| Compound | Space group | System | Theory | Remark | Result |
|---|---|---|---|---|---|
| Ti3TaN | Pm-3m | - | MS0 | - | density of states within about 0.2 eV of the Fermi energy 0.530 states/eV per atom |
| Pt5AuIn2 | I4/mmm, no. 139 | - | r2SCAN+SOC | doubtful: the average over energy may be far from the value at the Fermi level itself, and can even change the other way | density of states within about 0.2 eV of the Fermi energy 0.485 states/eV per atom |
| L12 TiPt3 | Pm-3m, no. 221 | at 12 gigapascals | HISS+SOC | - | density of states within about 0.2 eV of the Fermi energy 0.197 states/eV per atom; average Fermi velocity 3.642 10⁵ m/s |
| Rh2ZnAl | Fm-3m, no. 225 | uniaxial ε_[001] = +2%, ε⊥ = 0 | DFT-LDA | - | density of states within about 0.2 eV of the Fermi energy 0.280 states/eV per atom; average Fermi velocity 7.671 10⁵ m/s; total energy per atom referenced to zero strain 5.430 meV per atom; longitudinal stress in uniaxial tension (+) or compression (−) 6.499 GPa |
| NbRuO4 | Cmmm | - | revTPSS | doubtful: the cells may be in different spin or electronic states, so their differences needn't come from the stated change | density of states within about 0.2 eV of the Fermi energy 0.659 states/eV per atom |
| Ba3LaO4 | C2/m, no. 12 | -1.5% isotropic strain within the (001) plane | GGA-PBEsol | - | density of states within about 0.2 eV of the Fermi energy 0.218 states/eV per atom; total energy per atom referenced to zero strain 4.479 meV per atom; half-trace of the in-plane stress tensor (compression negative) -2.566 GPa |
| VPdNi2Ge2 | P4mm, no. 99 | at 5 gigapascals | GGA-PBEsol | - | density of states within about 0.2 eV of the Fermi energy 0.905 states/eV per atom |
| PbSi3CGe3 | Pmm2 | +1.2% biaxial strain in the (100) plane | vdW-DF3-opt2 | - | density of states within about 0.2 eV of the Fermi energy 0.030 states/eV per atom; total energy per atom referenced to zero strain 3.076 meV per atom; half-trace of the in-plane stress tensor (compression negative) 2.005 GPa |
| NiAgCu3 | Imm2 | +3% biaxial strain in the (001) plane, other dimensions held | r²SCAN | - | density of states within about 0.2 eV of the Fermi energy 0.435 states/eV per atom |
| InAl4P3N2 | R3m | - | SCAN | - | density of states within about 0.2 eV of the Fermi energy 0.053 states/eV per atom |
| Ga4P3Bi | R3m | - | GGA-PBEsol | - | density of states within about 0.2 eV of the Fermi energy 0.167 states/eV per atom |
| vanadium monoxide | P4/nmm, no. 129 | - | HSE | - | density of states within about 0.2 eV of the Fermi energy 0.411 states/eV per atom; average Fermi velocity 6.246 10⁵ m/s |